DFT results

- gaseous La(NH2)(OEt)2, name: amidodiethoxolanthanum: ωB97X-D3(BJ) net Hirshfeld charge on the La atom 1.01 e, stockholder (Hirshfeld) charge on the amido ligand -0.32 e, Hirshfeld charge per ethoxo ligand -0.35 e